First-principles data

compound & space group & system & theory & remark & result \\
\hline
trigonal EuZn2Sb2 & P-3m1, No. 164 & - & GGA-PBEsol & - & formation energy per atom -0.47 eV per atom \\
orthorhombic NiCaSi2 & Cmcm, No. 63 & - & r²SCAN & - & bulk modulus 102 GPa \\
monoclinic Cr5CsSe8 & C2/m, No. 12 & at 0.5 GPa & GGA-PBEsol & - & average volume per atom 21.1 A^3/atom \\
Co2Ag2Ir3 & Cm & +1.6% biaxial strain in the (001) plane & HSE & doubtful: it relaxed to a cell whose proportions differ from the given one's by over 8% & density of electronic states g(E) within roughly 0.2 eV on either side of the Fermi level 0.346 states/eV per atom; spin polarisation of the electronic states near the Fermi level -4.55 %; largest on-site spin moment 2.354 μB; ΔE vs. the undeformed cell 5.591 meV per atom; mean biaxial stress (tension positive) 3.621 GPa \\
tetragonal Sn2CuO3 & P4mm, No. 99 & [110] axis strained uniaxially by -0.75% & r²SCAN+D3(BJ) & - & lattice constant a 3.791 Å; unit-cell edge length c 13.26 Å; calculated density 6.081 g/cm^3; avg. NN distance rNN 2.074 Å; min. Sn–1NN distance 2.196 Å; maximum first-shell bond length around tin 2.234 Å \\
trigonal NbSn2TiTe8 & P3m1, No. 156 & - & HSE06+D3(BJ) & - & density of electronic states g(E) within roughly 0.4 eV on either side of the Fermi level 0.422 states/eV per atom \\
triclinic Fe2Si8As3P5 & P1, No. 1 & ordered, space group P1, 42% unlike pairs & r²SCAN & - & formation energy per atom -0.19 eV per atom \\
Al2BiSbO8 & Immm & - & MS1 & - & reciprocal of the direction-averaged inverse hole effective mass 1.361 mₑ \\
HfSiSe & P4/nmm & +2% biaxial strain in the (100) plane & GGA-PBEsol & doubtful & ΔE vs. the undeformed cell 8.841 meV per atom \\
K2TeI6 & R-3 & - & PET-MAD-S 1.6+D3(BJ) (machine-learned potential) & - & average volume per atom 41.7 A^3/atom \\
cubic CrRb3H6 & Fm-3m, No. 225 & - & GGA-PBEsol & - & calculated density 3.138 g/cm^3; avg. NN distance rNN 2.097 Å; lattice constant a 8.731 Å; ⟨d⟩ from the Cr site to its 6 NNs 1.728 Å \\
monoclinic ordered GeSe0.5Te0.5 & Cm, No. 8 & - & GGA-PBEsol & - & reciprocal of the direction-averaged inverse hole effective mass 0.073 mₑ; G_Hill 32.67 GPa; VRH-averaged elastic modulus E 79.26 GPa; νH 0.213; speed of sound (longitudinal, polycrystalline) 3.838 km/s \\
orthorhombic Hg4Pd4La3 & Immm, No. 71 & - & GGA-PBEsol & - & density of electronic states g(E) within roughly 0.4 eV on either side of the Fermi level 0.544 states/eV per atom; G_Hill 19.50 GPa; VRH-averaged elastic modulus E 54.64 GPa; νH 0.401; speed of sound (longitudinal, polycrystalline) 3.268 km/s; transverse sound velocity vt of the polycrystalline aggregate 1.328 km/s \\
ordered CdSe0.75Te0.25 & - & nanosheet & GGA-PBEsol & doubtful & work function φ 4.80 eV \\
monoclinic Pt2MoSe4STe & Cm, No. 8 & - & GGA-PBEsol & - & theoretical band gap Eg 0.00 eV \\
rhombohedral BGa3Al3Sb7 & R3m, No. 160 & - & SevenNet-l3i5 (machine-learned potential) & - & formation energy per atom -0.01 eV per atom \\